Computed values

compound	space group	case	method	E<sub>vac</sub> − E<sub>CBM</sub> [eV]
HfSi<sub>2</sub>C<sub>3</sub> (100) surface	#44	film 9.6 angstroms in thickness	DFT (LDA)	3.66
Hf<sub>3</sub>ZrTiSe<sub>10</sub>	-	isolated sheet	r2SCAN+D3(BJ)-ATM	5.33
CdZn<sub>4</sub>Se<sub>4</sub>Te (11-20) surface	#160	film 4.1 angstroms in thickness	DFT-r2SCAN	3.22
In<sub>2</sub>STe<sub>2</sub> (100) surface	#44	film 8.7 angstroms in thickness	HSE12	3.71
Fr<sub>2</sub>MgF<sub>4</sub> (100) surface	#139	film 10.5 angstroms in thickness	DFT-PBEsol	1.45
Mg<sub>3</sub>BN<sub>3</sub> (magnesium boronitride)	#176	(0001) face, film 8.9 angstroms in thickness	WC	2.90
Cs2SeCl6	Fm-3m	(110) surface, 3.6 Å film	DFT-HSE06	3.19
GaAl<sub>4</sub>P<sub>4</sub>As (010) surface	#8	film 5.8 angstroms in thickness	HSEsol	4.98
hexagonal gadolinium oxysulphide (10-11) surface	#164	film 5.9 angstroms in thickness	DFT-HSE06	1.53
CaMgO2	-	(010) film, about 9 Å thick	DFT-r2SCAN	0.93
BaMg<sub>2</sub>O<sub>3</sub> (100) surface	#71	film 8.9 angstroms in thickness	DFT-HSE06	1.53
AgCuHgSiS<sub>4</sub> (100) surface	#82	film 5.5 angstroms in thickness	DFT-r2SCAN	4.67